DFT results

AuBS$_2$ (I$\bar{4}$2d)
functional: rev-vdW-DF2
CBM effective mass: 0.21 m0

TaGeSi (Fdd2)
functional: GAM
remark: doubtful: it relaxed to a cell whose proportions differ from the given one's by over 8%
calculated band gap: 0.0 eV
measured: TaGeSi (phase not stated): band gap 0 eV (metallic, no gap)